First-principles data

SiGe in P63/mmc, (0001) surface, 19.3 Å film, hydrogen-capped by HSE06@PBE -> electron affinity 3.4 eV
RbAu in Pm$\bar{3}$m, (110)-oriented surface, 11.9 Å film by vdW-DF-C09 -> electron affinity 1.9 eV
Ag$_{2}$InGaSe$_{4}$ in I$\bar{4}$, (100)-oriented surface, 9.0 Å film by PBE+D3 -> electron affinity 4.9 eV
GeP, two-dimensional (2D) nanosheet by DFT-PBE -> electron affinity 4.1 eV
TaVO$_{5}$ in P2$_{1}$/m, (010)-oriented surface, 7.5 Å film by DFT-PBE -> electron affinity 5.0 eV
WSeTe in P-3m1, sheet, 1 layer by DFT (LDA) (remark: doubtful) -> electron affinity 4.2 eV
In$_{2}$GaAl$_{2}$As$_{5}$ in R3m, (11$\bar{2}$0)-oriented surface, 8.3 Å film by DFT (LDA) -> electron affinity 4.2 eV
Li$_{2}$NbBiO$_{6}$ in R$\bar{3}$, (11$\bar{2}$0)-oriented surface, 7.8 Å film by DFT-PBE -> electron affinity 5.9 eV